First-principles data

Compound  Space group  Functional  Result
ordered Mn$_3$Ga$_{0.5}$Al$_{0.5}$  P4/mmm  r2SCAN + SOC  Ga orbital magnetic moment (spin quantization axis along c) 0.000 μB; orbital moment per Ga atom (M ∥ a) -0.002 μB
Ni2PtAl  I-4m2  r2SCAN + SOC  Al orbital magnetic moment (spin quantization axis along c) -0.002 μB; orbital moment per Al atom (M ∥ a) -0.002 μB
ZrCrFe  C2/m  r2SCAN + SOC  m$_{orb}$(Zr) for M ∥ [0.30 0 1] -0.009 μB; m$_{orb}$(Fe) for M ∥ [0.30 0 1] 0.045 μB; m$_{orb}$(Zr) for M ∥ [1 0 0.06] -0.007 μB; m$_{orb}$(Fe) for M ∥ [1 0 0.06] 0.046 μB
Sc$_2$MgFeC  P4/mmm  r2SCAN + SOC  Fe orbital magnetic moment (spin quantization axis along c) 0.054 μB; orbital moment per Fe atom (M ∥ a) 0.026 μB
Y$_6$VBi$_2$  P-62m  r2SCAN + SOC  Bi orbital magnetic moment (spin quantization axis along c) 0.007 μB; orbital moment per Bi atom (M ∥ a) 0.009 μB
TlMnAs$_3$S$_6$  P31c  r2SCAN + SOC  Mn orbital magnetic moment (spin quantization axis along c) 0.004 μB; orbital moment per Mn atom (M ∥ a) 0.005 μB
Fe$_2$PtGe  P4/mmm  r2SCAN + SOC  Fe orbital magnetic moment (spin quantization axis along c) 0.048 μB; orbital moment per Fe atom (M ∥ a) 0.057 μB
MgWF$_6$  R-3  r2SCAN + SOC  W orbital magnetic moment (spin quantization axis along c) -0.232 μB; F orbital magnetic moment (spin quantization axis along c) 0.005 μB; orbital moment per W atom (M ∥ a) -0.405 μB; orbital moment per F atom (M ∥ a) -0.004 μB
RbCuMnSe$_2$  I-4m2  r2SCAN + SOC  Mn orbital magnetic moment (spin quantization axis along c) 0.017 μB; m$_{orb}$(Mn) for M ∥ [1 −1 0] 0.016 μB
Fe5Ga2Al  I4/mmm  r2SCAN + SOC  Ga orbital magnetic moment (spin quantization axis along c) -0.004 μB; Al orbital magnetic moment (spin quantization axis along c) -0.004 μB; orbital moment per Ga atom (M ∥ a) -0.002 μB; orbital moment per Al atom (M ∥ a) -0.001 μB
BaFeRhAs$_2$  I-4m2  r2SCAN + SOC  Fe orbital magnetic moment (spin quantization axis along c) 0.042 μB; Rh orbital magnetic moment (spin quantization axis along c) 0.011 μB
MoPt$_9$In$_2$  P4/mmm  r2SCAN + SOC  Mo orbital magnetic moment (spin quantization axis along c) 0.048 μB; orbital moment per Mo atom (M ∥ a) 0.026 μB